DFT results

* Ge (space group Fd-3m), P on Ge's site at the extrinsic stacking fault on (111), charge 0, with its carrier, as in a heavily doped crystal, relative to its site in the bulk: HSE06 on r²SCAN geometries (VASP) (remark: not checked against measurements; the cell has little or no gap) site energy at 1.2 Å from the fault center (cubic stacking) -0.011 eV, E_site at d = 2.0 Å from the fault center (hexagonal layer) -0.014 eV, site energy at 5.3 Å from the fault center (cubic stacking) -0.030 eV
* cubic SiC (space group F-43m), zirconium replacing silicon at the intrinsic stacking fault on the (111) plane, charge q = 0, vs. the same site in the bulk crystal: r²SCAN (VASP) (remark: not checked against measurements) relative energy of the site with local hexagonal stacking 0.3 Å from the fault midplane on the cation-face side -0.223 eV, site energy at 2.2 Å from the fault center toward the anion face (hexagonal stacking) -0.001 eV, E_seg (cubic stacking, 2.8 Å from the fault midplane toward the cation face) -0.227 eV, site energy E_site in cubic (ABC) stacking at a distance of 4.7 Å from the central plane of the fault in the anion-face direction 0.003 eV, site energy E_site in cubic (ABC) stacking at a distance of 12.3 Å from the central plane of the fault in the anion-face direction 0.000 eV
* InAs (space group F-43m), As on In's site at the intrinsic stacking fault on (111), charge 0, relative to its site in the bulk: PBEsol on rescaled r²SCAN geometries (VASP) (remark: not checked against measurements) relative energy of the site with local hexagonal stacking 0.4 Å from the fault midplane on the cation-face side -0.055 eV, site energy at 3.1 Å from the fault center toward the anion face (hexagonal stacking) -0.007 eV
* cubic GaP (space group F-43m), bismuth replacing phosphorus at the intrinsic stacking fault on the (111) plane, charge q = 0, vs. the same site in the bulk crystal: PBEsol on rescaled r²SCAN geometries (VASP) (remark: not checked against measurements) site energy at 0.4 Å from the fault center toward the anion face (hexagonal stacking) -0.048 eV, relative energy of the site with local hexagonal stacking 2.8 Å from the fault midplane on the cation-face side -0.039 eV
* cubic GaAs (space group F-43m), calcium on a gallium site at an antiphase domain boundary lying on (110), boundary with a lateral offset from the ideal structure, -1 charge state, energy at its bulk site set to zero: HSE06 on r²SCAN geometries (VASP) (remark: not checked against measurements; the reference site may not be converged) segregation energy at a site with 1 gallium and 3 arsenic neighbours, 0.9 Å from the fault centre 0.920 eV, site energy at 3.0 Å from the fault center with 4 As neighbors -0.235 eV
* cubic Al (space group Fm-3m), Ru replacing Al at the coherent twin interface with (111) twin plane, relative to the bulk site: RPBE on rescaled r²SCAN geometries (VASP) (remark: not checked against measurements; the reference site may not be converged) E_site at d = 0.0 Å from the fault center (hexagonal layer) 0.022 eV, site energy at 2.3 Å from the fault center (cubic stacking) 0.200 eV, site energy at 4.6 Å from the fault center (cubic stacking) -0.013 eV